{"formula": "Ni4MgCe", "sg": "F-43m", "xc": "r²SCAN", "plasma frequency [eV]": 1.31, "root-mean-square Fermi velocity [×10⁵ m/s]": 1.96, "interconnect figure of merit ρλ [×10⁻¹⁶ Ω m²]": 59.0}